MACE-MPA-0 (machine-learned potential) run on CsAlSe₂ (space group C2/c, No. 15) finished: polycrystalline shear modulus in the Voigt-Reuss-Hill approximation = 7.36 GPa, polycrystalline Young's modulus (Hill) = 18.89 GPa, Poisson's ratio (Voigt–Reuss–Hill average) = 0.283, polycrystalline longitudinal elastic wave velocity vl = 2.567 km/s, transverse wave speed cT in a polycrystalline solid = 1.411 km/s, Debye temperature from elastic constants = 142.2 K
MACE-MPA-0 (machine-learned potential) run on BaYPt₂P₂ (space group P3̄m1, No. 164) finished: minimum optical phonon frequency ω_min at the Γ point (imaginary modes negative) = 58.65 cm^-1
HISS run on WMo₂S₃Te₃ (space group Cm, No. 8) finished: calculated minimum direct energy gap = 1.377 eV, directional harmonic mean hole mass ⟨1/mh*⟩⁻¹ = 0.777 m0
MACE-MPA-0 (machine-learned potential) run on Pd₇AuIn₄ (space group Cm, No. 8), middle dopant pair finished: pairwise interaction energy ΔE_int (positive = repulsive) = 0.103 eV